Compound & System & Functional & Remark & Change in ionization potential relative to the bare film (from the bulk VBM, averaged over both surfaces) [eV] \\
\hline
vacuum-separated ZrO2 (011) slab containing 8 cation planes and constructed from the non-centrosymmetric orthorhombic structure (space group Pca2_1) & c-axis polarization, 38 Å² cell, 1 H2O added to each surface, 1 H⁺ relocated from the positively poled to the negatively poled surface & one-shot HSE06 on r2SCAN+rVV10 orbitals and geometries & not checked against measurements; the bare film is only metastable; sensitive to the arrangement of H & 1.00 \\